| compound | system | theory | remark | ΔE_B(Mo 3d5/2), initial-state part (vs. Mo bound to 2 O and 2 Cl in gas-phase MoO2Cl2) [eV] |
|---|---|---|---|---|
| bare β-Ga2O3 (010) surface | Mo atom (bonded to 2 O and 2 Cl, and to 2 O of the surface) of intact adsorbed MoO2Cl2, surface coverage 0.73 nm⁻² | r2SCAN ΔSCF on r2SCAN+rVV10 geometries | not checked against measurements; the surface is metastable, as it has a lower form; at best metastable, as a reacted form is lower; less sure for a transition metal in a compound | 0.69 |